{"compound": "HfPbO4", "space_group": "Cmmm", "method": "DD-PBE0", "theoretical minimum direct band gap [eV]": 2.693}